DFT results

Calculations on KSrRhH6 (F-43m) with HISS yield a calculated smallest direct gap of 5.043 eV and a hole mass (harmonic mean over directions) of 1.848 m_e.
With HSEsol, we obtain for a (010) slab of In₂Ga₂BAs₅ (Cm) (film thickness 7.9 Å) a calculated smallest direct gap of 1.463 eV.
With HISS, we obtain for a (100) slab of ordered Cd₀.₆Hg₀.₄S₀.₈Se₀.₂ (I-4m2) (film thickness 6.3 Å) a calculated smallest direct gap of 2.173 eV.
With hybrid DFT (HSE06), we obtain for a (010) slab of Ca₆S₅ (C2/m) (film thickness 11.9 Å) a calculated smallest direct gap of 1.526 eV.
Calculations on a (001) slab of InRhO₃ perovskite (film thickness 7.9 Å) with DFT (PBEsol) yield a calculated smallest direct gap of 0.346 eV.
With DFT (PBEsol), we obtain for Al6AsSb5 (C2) a calculated smallest direct gap of 1.034 eV.
Calculations on a (010) slab of ordered K₀.₅Na₀.₅TlO (Cm) (film thickness 3.5 Å) with DFT (r2SCAN) yield a calculated smallest direct gap of 2.247 eV.
With HSE06+D3, we obtain for a sheet of BiSF (P3m1) (2 layers) a calculated smallest direct gap of 2.103 eV.
With HSE06+D3, we obtain for a 2D sheet of ordered In₀.₅Ga₀.₅Se₀.₅Te₀.₅ (P3m1) (2-layer-thick film) a calculated smallest direct gap of 0.941 eV.
Calculations on the (010) surface of BaAgSbSe3 (P21/m) (12.7 Å film) with DFT (r2SCAN) yield a calculated smallest direct gap of 1.371 eV.
With HISS, we obtain for OsBiSe (P21/c) a calculated smallest direct gap of 1.898 eV.
With hybrid DFT (HSE06), we obtain for a (101) slab of rutile SnO₂ (P4₂/mnm) (film thickness 13.3 Å) a calculated smallest direct gap of 2.326 eV. When bulk SnO2 (tetragonal, P42/mnm) is measured, the band gap is 3.6 eV.
Calculations on a (001) slab of CsInBr₂ (C2/c) (film thickness 13.3 Å) with hybrid DFT (HSE06) yield a calculated smallest direct gap of 3.205 eV.
With hybrid DFT (HSE06), we obtain for a (11-20) slab of Sr₃SSe₂ (P-3m1) (film thickness 6.5 Å) a calculated smallest direct gap of 1.991 eV.
Calculations on a (010) slab of Pb₄SnSSe₄ (C2/m) (film thickness 4.3 Å) with hybrid DFT (HSE06) yield a calculated smallest direct gap of 2.042 eV.
Calculations on Ca₄AuAgN₂ (Amm2) with MS-PBEl (remark: doubtful: the gap is so narrow that the bands may be crossed or inverted) yield a calculated smallest direct gap of 0.223 eV.